compound  symmetry  system  functional  remark  smallest-magnitude principal value of the ¹⁷O hyperfine tensor [MHz]  ¹⁷O HFC principal value Aii (second largest in magnitude) [MHz]  oxygen-17 hyperfine interaction tensor eigenvalue farthest from zero [MHz]  core-polarization contribution to the ¹⁷O isotropic hyperfine coupling constant [MHz]
MgO  -  aluminum on the magnesium site complexed with interstitial hydrogen, charge +1, spin 1/2, about Cs symmetry, nucleus: O with 1 H at 1.91 Å and 6 Mg at 2.06 to 2.18 Å, 1.91 Å from the atom with the most spin, mean of 2 alike  HSE  this charge is never the stable one  -68.2  -68.2  -132  16.9
monoclinic HfO₂  P2₁/c, No. 14  osmium on the hafnium site, charge -1, spin 1/2, about C1 symmetry, nucleus: O with 1 Os at 2.01 Å and 2 Hf at 2.01 to 2.12 Å, 2.01 Å from the atom with the most spin  HSE  -  2.91  5.51  -13.8  3.23
theta-Al2O3  C2/m  Hf on Al's site next to interstitial H, charge -1, spin 1/2, on the Al site with 6 O at a mean 1.93 Å, about Cs symmetry, nucleus: O with 3 Al at 1.79 Å, 3.27 Å from the atom with the most spin  HSE  -  -8.31  -8.59  -13.5  0.99
cubic Y₂O₃  -  fluorine on the oxygen site complexed with an yttrium monovacancy, charge -1, spin 1/2, on the Y site with 6 O at a mean 2.28 Å, about C1 symmetry, nucleus: O with 3 Y at 2.28 to 2.40 Å, with the most spin  HSE  this charge is never the stable one  85.0  86.0  -293  107
beta-Ga2O3  C2/m  In on Ga's site next to interstitial O, charge -1, spin 1/2, on the Ga site with 6 O at a mean 2.00 Å, about C1 symmetry, nucleus: O with 3 Ga at 1.80 to 1.97 Å, 4.54 Å from the atom with the most spin  HSE  this charge is never the stable one  -5.19  -5.30  -13.6  2.11
rutile GeO2  P42/mnm  Mo on Ge's site, charge +1, spin 1/2, about D2h symmetry, nucleus: O with 3 Ge at 1.87 to 1.91 Å, 4.42 Å from the atom with the most spin, mean of 8 alike  HSE  -  -0.42  -0.44  -1.57  0.19
zircon (ZrSiO₄)  -  nitrogen on the oxygen site, charge +3, spin 1, about C1 symmetry, nucleus: O with 1 N at 1.29 Å, 1 Si at 1.77 Å and 1 Zr at 2.71 Å, 1.29 Å from the atom with the most spin  HSE  this charge is never the stable one; a lower, rearranged state exists  9.71  -21.4  -42.3  21.1
antiferrodistortive SrTiO₃  -  aluminum on the titanium site complexed with interstitial hydrogen, charge +1, spin 1/2, about C1 symmetry, nucleus: O with 1 Al at 1.89 Å, 1 Ti at 2.17 Å and 2 Sr at 2.67 to 2.81 Å, with the most spin  HSE  some of the distortion may be the host's own  34.0  34.6  -210  69.9